| formula | symmetry | method | remark | formation energy [eV per atom] |
|---|---|---|---|---|
| PtMgSrGe2 | No. 119 | HSE06 | - | -0.69 |
| Zn2C | No. 194 | LDA | doubtful: it includes the strain energy of another functional's geometry | 1.00 |
| PTeSe | No. 12 | PET-OMAD-S (machine-learned potential) | - | 0.04 |
| NaKS | F-43m | PBEsol | - | -1.03 |
| InAg4Y3Te8 | No. 12 | PBEsol | - | -0.55 |
| GaNiPdSc | No. 216 | r2SCAN | - | -0.70 |
| PbAg2MgS4 | No. 111 | r2SCAN | - | -0.54 |
| Al2NP | No. 156 | LAK | doubtful: it includes the strain energy of another functional's geometry | -0.81 |
| Cu2ScYTe4 | No. 10 | HSE06 | - | -1.06 |
| Cu2K2SeS | No. 12 | vdW-DF-cx | doubtful: it includes the strain energy of another functional's geometry | -0.76 |
| Pt2YSr | No. 38 | r²SCAN+rVV10 | doubtful: it includes the strain energy of another functional's geometry | -1.04 |
| GaIn3S3Se3 | No. 146 | PBEsol | - | -0.49 |
| AlZn2Rh4Ti | No. 123 | MS-PBEl | doubtful: it includes the strain energy of another functional's geometry | -0.85 |
| SrTlB2O6 | R-3 | r2SCAN | - | -2.11 |
| Ni3PtGe2 | No. 99 | LDA | - | -0.37 |
| RhRu2Sc3 | No. 164 | PBEsol | - | -0.68 |
| D022 Ni3V | No. 139 | optPBE-vdW | - | -0.25 |
| Cu4Cs4TeSe3 | No. 8 | MACE-MPA-0 (machine-learned potential) | - | -0.71 |
| beta-AlCuO2 | - | optPBE-vdW | - | -2.12 |
| Ca2IrCdC | P4/mmm | r2SCAN | - | -0.40 |
| ZnYAsO | No. 166 | r2SCAN | - | -2.04 |
| Si5GeSn4 | No. 119 | LDA | - | 0.14 |
| Ga2Sr | No. 141 | SevenNet-0 (machine-learned potential) | - | -0.49 |
| B5P2As2Sb | Imm2 | PBEsol | - | -0.06 |